{"formula": "a-In-Ga-O (cation ratio In:Ga = 1:5)", "case": "Ga atom (bonded to 5 O; 3.26 Å from the defect) at interstitial H (charge -1; as a hydroxyl; nearest metals Ga at 2.5 Å, In at 2.7 Å, Ga at 2.7 Å, Ga at 2.9 Å and Ga at 2.9 Å)", "xc": "DFT-r2SCAN", "remark": "such values missed their lab check; a learned potential made the glass; metals trap two of the electrons, and in HSE06 such forms are almost never as stable as charge +1", "quadrupole coupling C_Q of ⁷¹Ga [MHz]": 8.8, "field-gradient asymmetry η": 0.74}
{"formula": "a-In-Ga-O (cation ratio In:Ga = 1:2)", "case": "Ga atom (bonded to 4 O at 1.86 to 1.94 Å), quenched sample no. 6, free of defects", "xc": "HSE06 on r2SCAN geometries", "remark": "such values missed their lab check; a learned potential made the glass", "quadrupole coupling C_Q of ⁷¹Ga [MHz]": 15.9}
{"formula": "amorphous Ga-Zn oxide (Ga:Zn = 1:1)", "case": "Ga atom (bonded to 4 O; 3.68 Å from the defect) at an O vacancy (charge +2; the missing O was bonded to 2 Ga and 1 Zn; nearest metals Ga at 2.0 Å, Ga at 2.1 Å, Zn at 2.1 Å, Ga at 2.2 Å and Ga at 3.2 Å)", "xc": "HSE06 on r2SCAN geometries", "remark": "such values missed their lab check; a learned potential made the glass; includes a lasting rearrangement of the glass", "quadrupole coupling C_Q of ⁷¹Ga [MHz]": -14.6}
{"formula": "a-In-Ga-O (cation ratio In:Ga = 1:1)", "case": "Ga atom (neighbours O at 1.82, 1.83 and 1.84 Å; H at 1.64 Å; nearest metal In at 2.97 Å; 1.64 Å from the defect) at an O vacancy holding one H (charge -1; as H on metal; the missing O was bonded to 1 In and 3 Ga; nearest metals In at 1.5 Å, Ga at 1.7 Å, Ga at 2.1 Å, Ga at 2.7 Å and Ga at 3.0 Å)", "xc": "LAK on r2SCAN geometries", "remark": "such values missed their lab check; a learned potential made the glass; metals trap two of the electrons, and in HSE06 such forms are almost never as stable as charge +1; includes a lasting rearrangement of the glass", "quadrupole coupling C_Q of ⁷¹Ga [MHz]": 30.1, "field-gradient asymmetry η": 0.37}